Computed values

compound & symmetry & system & theory & remark & result \\
\hline
wurtzite GaN & P63mc & vacancy of Ga, charge -2, spin 1/2, about Cs symmetry, nucleus: N with 3 Ga at 1.92 to 1.93 Å, with the most spin & DD-PBE0 on HSE06 geometries & - & isotropic part of the nitrogen-14 hyperfine tensor 34.9 MHz; ¹⁴N anisotropic hyperfine constant b (A∥ = a + 2b) 37.6 MHz; ¹⁴N nuclear quadrupole coupling constant 3.89 MHz; local spin population from Voronoi analysis 0.818 electrons \\
beta-trisilicon tetranitride & - & complex of C on the N site and C on the Si site, charge +2, spin 1/2, on the N site with 3 Si at a mean 1.73 Å, about Cs symmetry, nucleus: N with 3 Si at 1.73 to 1.76 Å, 3.04 Å from the atom with the most spin, mean of 2 alike & DD-PBE0 on HSE06 geometries & - & isotropic part of the nitrogen-14 hyperfine tensor 2.92 MHz; ¹⁴N anisotropic hyperfine constant b (A∥ = a + 2b) 1.16 MHz; ¹⁴N nuclear quadrupole coupling constant -2.00 MHz; local spin population from Voronoi analysis 0.021 electrons \\
Si2N2O & Cmc21 & P on Si's site next to interstitial H, charge +1, spin 1/2, about C1 symmetry, nucleus: N with 3 Si at 1.71 to 1.74 Å, 2.54 Å from the atom with the most spin & r2SCAN on HSE06 geometries & this charge is never the stable one; in a test radical the isotropic part was over 25% off the all-electron value & isotropic part of the nitrogen-14 hyperfine tensor 7.72 MHz; ¹⁴N anisotropic hyperfine constant b (A∥ = a + 2b) 2.34 MHz \\
h-boron nitride & #194 & C on the N site, at the measured lattice, charge 0, spin 1/2, about D3h symmetry, nucleus: N with 3 B at 1.44 to 1.45 Å, 4.35 Å from the atom with the most spin, mean of 3 alike & DD-PBE0 on HSE06 geometries & - & isotropic part of the nitrogen-14 hyperfine tensor 0.34 MHz; ¹⁴N anisotropic hyperfine constant b (A∥ = a + 2b) 0.35 MHz; ¹⁴N nuclear quadrupole coupling constant 0.11 MHz; local spin population from Voronoi analysis 0.007 electrons \\
InGaZnO$_{4}$ (indium gallium zinc oxide) & #10 & complex of N on the O site and a Zn monovacancy, Ga and Zn ordered in rows, charge -2, spin 1/2, on the O site with 2 Ga and 2 Zn at a mean 2.03 Å, about Cs symmetry, nucleus: N with 2 Ga at 1.90 Å and 1 Zn at 1.95 Å, part of the defect and with the most spin & DD-PBE0 on HSE06 geometries & - & isotropic part of the nitrogen-14 hyperfine tensor 34.7 MHz; ¹⁴N anisotropic hyperfine constant b (A∥ = a + 2b) 41.6 MHz; ¹⁴N nuclear quadrupole coupling constant 4.23 MHz; local spin population from Voronoi analysis 0.908 electrons \\
HfZrO$_{4}$ (hafnium zirconate) & #7 & N on the O site, polar orthorhombic phase, Hf and Zr in alternate (001) planes, charge +2, spin 1/2, on the O site with 2 Hf and 1 Zr at a mean 2.11 Å, about C1 symmetry, nucleus: N with 1 O at 1.38 Å, 1 Hf at 2.10 Å and 1 Zr at 2.22 Å, part of the defect and with the most spin & PBEsol on HSE06 geometries & - & isotropic part of the nitrogen-14 hyperfine tensor 18.4 MHz; ¹⁴N anisotropic hyperfine constant b (A∥ = a + 2b) 34.7 MHz; ¹⁴N nuclear quadrupole coupling constant -6.52 MHz; local spin population from Voronoi analysis 0.682 electrons \\
wurtzite aluminium nitride & - & N self-interstitial, charge +2, spin 1/2, about C1 symmetry, nucleus: N with 1 N at 1.19 Å and 2 Al at 1.95 to 1.99 Å, part of the defect, 1.19 Å from the atom with the most spin & DD-PBE0 on HSE06 geometries & - & isotropic part of the nitrogen-14 hyperfine tensor 0.50 MHz; ¹⁴N anisotropic hyperfine constant b (A∥ = a + 2b) 17.4 MHz; ¹⁴N nuclear quadrupole coupling constant 5.21 MHz; local spin population from Voronoi analysis 0.265 electrons \\
4H-SiC & P63mc & N on C's site next to interstitial O, 4H polytype, charge 0, spin 1/2, on the quasi-cubic site of C, about Cs symmetry, nucleus: N with 4 Si at 1.81 to 1.95 Å, part of the defect, 1.95 Å from the atom with the most spin & PBEsol on HSE06 geometries & this charge is never the stable one & isotropic part of the nitrogen-14 hyperfine tensor 50.1 MHz; ¹⁴N anisotropic hyperfine constant b (A∥ = a + 2b) 1.27 MHz; ¹⁴N nuclear quadrupole coupling constant -1.49 MHz; local spin population from Voronoi analysis 0.053 electrons \\
alpha-aluminium oxide & - & complex of N on the O site and interstitial H, charge -1, spin 1/2, about C1 symmetry, nucleus: N with 4 Al at 1.82 to 1.89 Å, part of the defect, 3.55 Å from the atom with the most spin & HSE06 hybrid DFT & this charge is never the stable one & isotropic part of the nitrogen-14 hyperfine tensor -0.12 MHz; ¹⁴N anisotropic hyperfine constant b (A∥ = a + 2b) 0.09 MHz; ¹⁴N nuclear quadrupole coupling constant -0.60 MHz; asymmetry parameter η 0.49; local spin population from Voronoi analysis -0.001 electrons \\
diamond cubic elemental silicon & - & complex of a substitutional B impurity and a substitutional N impurity, charge -1, spin 1/2, about C3v symmetry, nucleus: N with 3 Si at 1.83 to 1.84 Å, part of the defect, 3.48 Å from the atom with the most spin & DD-PBE0 on HSE06 geometries & sensitive to the k-mesh & isotropic part of the nitrogen-14 hyperfine tensor 32.0 MHz; ¹⁴N anisotropic hyperfine constant b (A∥ = a + 2b) 0.20 MHz; ¹⁴N nuclear quadrupole coupling constant -3.20 MHz; local spin population from Voronoi analysis 0.028 electrons \\